DFT results

SiCl4 adsorbate on the NiSi(111) slab with mixed Ni–Si termination and a pre-existing Ni adlayer of 7.8 atoms/nm², lateral cell area: 1.16 nm² by RPBE//rev-vdW-DF2 (remark: the same calculation in rev-vdW-DF2 missed its lab check on clean surfaces) => adsorption energy (negative values indicate binding) 0.14 eV
Ru(dmpd)2 adsorbed on Ru(0001), dmpd: 2,4-dimethylpentadienyl by rev-vdW-DF2 (remark: this method missed its lab check) => adsorption energy (negative values indicate binding) -1.45 eV
Rh(MeCp)(chd) adsorbed on Rh(211) precovered with 11.2 H per nm², 1.78 nm² cell, chd: 1,3-cyclohexadiene by r2SCAN+rVV10//rev-vdW-DF2 (remark: the same calculation in rev-vdW-DF2 missed its lab check on clean surfaces; an adsorbate's ring lies on the surface, and has nearly left its metal; the slab's lower magnetic state isn't used) => adsorption energy (negative values indicate binding) -3.06 eV, change in adsorbate binding energy from the clean surface (positive = weakened, negative = strengthened) 0.64 eV
TiCl4 adsorbed on Al-terminated γ-TiAl(110) precovered with 17.5 Al per nm², lateral cell area: 1.37 nm² by optB88-vdW//rev-vdW-DF2 (remark: the same calculation in rev-vdW-DF2 missed its lab check on clean surfaces) => adsorption energy (negative values indicate binding) -1.00 eV, change in adsorbate binding energy from the clean surface (positive = weakened, negative = strengthened) 1.50 eV
MoCl4 adsorbed on the Si-terminated Mo3Si(110) surface precovered with 8.9 Si atoms/nm², lateral cell area: 1.35 nm² by RPBE//rev-vdW-DF2 (remark: the same calculation in rev-vdW-DF2 missed its lab check on clean surfaces) => adsorption energy (negative values indicate binding) -0.52 eV
WCl5 adsorbed on a free monolayer of WS2, coverage 0.72 per nm², intact by rev-vdW-DF2//r2SCAN+rVV10 (remark: not checked against measurements) => E_ads (negative for stable adsorption) -0.45 eV
atomic Br on Si-terminated tetragonal WSi2(112) with 6.4 Br per nm² preadsorbed, lateral cell area: 1.24 nm² by rev-vdW-DF2 (remark: this method missed its lab check on clean surfaces; the surface itself rearranges; the layer rearranges into a higher form than its reference, and a lower one may exist; the layer has a lower arrangement that the search missed) => adsorption energy (negative values indicate binding) -2.64 eV, change in adsorbate binding energy from the clean surface (positive = weakened, negative = strengthened) 0.64 eV
CO adsorbed on Al/Co-terminated CoAl(110) precovered with 11.0 O per nm², 0.91 nm² cell by RPBE//rev-vdW-DF2 (remark: the same calculation in rev-vdW-DF2 missed its lab check on clean surfaces; the surface itself rearranges; the layer rearranges into a higher form than its reference, and a lower one may exist) => adsorption energy (negative values indicate binding) -1.58 eV, change in adsorbate binding energy from the clean surface (positive = weakened, negative = strengthened) 0.32 eV
C2H6 on chlorinated monoclinic HfO2(-111) with 2.3 terminal and 6.9 bridging Cl per nm², molecularly adsorbed at 0.76 per nm² by rev-vdW-DF2//r2SCAN+rVV10 (remark: not checked against measurements) => E_ads (negative for stable adsorption) -0.21 eV
acetylacetone (enol) adsorbed on GaN(10-10), with one NH2 on each top Ga and one H on each top N, molecularly adsorbed at 1.01 per nm² by r2SCAN+rVV10 (remark: not checked against measurements; at best metastable, as a reacted form is lower in r2SCAN+rVV10) => E_ads (negative for stable adsorption) -0.60 eV
NH2 adsorbed on a diamond (111) slab with each outermost C capped by one H, molecularly adsorbed at 1.14 per nm² by RPBE-D3//r2SCAN+rVV10 (remark: not checked against measurements; at best metastable, as a reacted form is lower in r2SCAN+rVV10) => E_ads (negative for stable adsorption) -0.21 eV
SiHCl3 adsorbed on Si-terminated C54-TiSi2(111) precovered with 13.2 F per nm², 1.36 nm² cell by r2SCAN+rVV10//rev-vdW-DF2 (remark: the same calculation in rev-vdW-DF2 missed its lab check on clean surfaces; the surface itself rearranges; the layer rearranges into a lower form than its reference; the search may have missed a lower arrangement of the layer; may include a further rebuilding of the surface; the layer is metastable) => adsorption energy (negative values indicate binding) -0.41 eV
Ir(acac)3 adsorbed on Ir(211) precovered with 5.5 CH3 per nm², 1.82 nm² cell, acac: acetylacetonate by r2SCAN+rVV10//rev-vdW-DF2 (remark: the same calculation in rev-vdW-DF2 missed its lab check on clean surfaces) => adsorption energy (negative values indicate binding) -1.67 eV, change in adsorbate binding energy from the clean surface (positive = weakened, negative = strengthened) 2.32 eV
Al(N(CH3)2)3 adsorbed on Al-terminated RuAl(100) precovered with 1.9 dmbd per nm², 1.61 nm² cell, dmbd: 2,3-dimethylbutadiene by RPBE//rev-vdW-DF2 (remark: the same calculation in rev-vdW-DF2 missed its lab check on clean surfaces) => adsorption energy (negative values indicate binding) 0.42 eV
TaCl5 on hydroxylated wurtzite ZnO(0001) (5.6 bridging OH/nm²), molecularly adsorbed at 0.92 per nm² by rev-vdW-DF2//r2SCAN+rVV10 (remark: not checked against measurements; the slab has an unscreened polarization field; at best metastable, as a reacted form is lower in r2SCAN+rVV10; a bond of the surface opens) => E_ads (negative for stable adsorption) -3.67 eV
Si3H8 adsorbed on Si-terminated tetragonal MoSi2(112) precovered with 2.4 (CH3)3CN per nm², 1.65 nm² cell by rev-vdW-DF2 (remark: this method missed its lab check on clean surfaces) => adsorption energy (negative values indicate binding) -0.41 eV
CH3* on Si-terminated IrSi(011) (b < a < c) at a preadsorbed Cl coverage of 8.9 nm⁻², lateral cell area: 1.57 nm² by optB88-vdW//rev-vdW-DF2 (remark: the same calculation in rev-vdW-DF2 missed its lab check on clean surfaces) => adsorption energy (negative values indicate binding) -1.92 eV, change in adsorbate binding energy from the clean surface (positive = weakened, negative = strengthened) 0.74 eV
Si2H6 adsorbed on Co/Si-terminated CoSi(100) precovered with 3.4 CH2CHCH2 per nm², 1.17 nm² cell by optB88-vdW//rev-vdW-DF2 (remark: the same calculation in rev-vdW-DF2 missed its lab check on clean surfaces; the layer rearranges into a higher form than its reference, and a lower one may exist; an adsorbed state may be short-lived; it may split as it lands) => adsorption energy (negative values indicate binding) -1.49 eV, change in adsorbate binding energy from the clean surface (positive = weakened, negative = strengthened) 0.56 eV
PtF2/Pt(111) adsorption system by r2SCAN+rVV10//rev-vdW-DF2 (remark: the same calculation in rev-vdW-DF2 missed its lab check) => adsorption energy (negative values indicate binding) -3.14 eV, E_form (ref. Pt(s), HF(g), H2(g)) 1.51 eV
HBr on Si(100)-(2×1) with each dimer atom capped by a single Br, molecularly adsorbed at 0.85 per nm² by HSE06-D3//r2SCAN+rVV10 (remark: not checked against measurements) => E_ads (negative for stable adsorption) -0.22 eV
CO adsorbed on CO-covered Mo(321) (initial coverage 9.0 per nm²), lateral cell area: 1.11 nm² by r2SCAN+rVV10//rev-vdW-DF2 (remark: the same calculation in rev-vdW-DF2 missed its lab check on clean surfaces; the surface itself rearranges; the layer rearranges into a lower form than its reference; the search may have missed a lower arrangement of the layer) => adsorption energy (negative values indicate binding) -1.29 eV, change in adsorbate binding energy from the clean surface (positive = weakened, negative = strengthened) 1.13 eV
Zr(NEtMe)4 adsorbed on fluorinated rutile SnO2(110), with 4.7 terminal F and 4.7 bridging F per nm², coverage 0.58 per nm², intact by rev-vdW-DF2//r2SCAN+rVV10 (remark: not checked against measurements; a lower structure may have been missed; depends on the slab's thickness; at best metastable, as a reacted form is lower in r2SCAN+rVV10) => E_ads (negative for stable adsorption) -3.35 eV
Ta(NtBu)(NEt2)3 adsorbed on Si0.5Ge0.5(100)-(2×1), with one Cl on each dimer atom, coverage 0.41 per nm², intact by rev-vdW-DF2//r2SCAN+rVV10 (remark: not checked against measurements; the gap nearly closes, so it's sensitive to the cell and method; one random arrangement of the alloy) => E_ads (negative for stable adsorption) -0.64 eV
MoO2Cl2 on clean Au(111), molecularly adsorbed at 0.86 per nm² by r2SCAN+rVV10 (remark: this method missed its lab check; the real surface's reconstruction is left out) => E_ads (negative for stable adsorption) -0.66 eV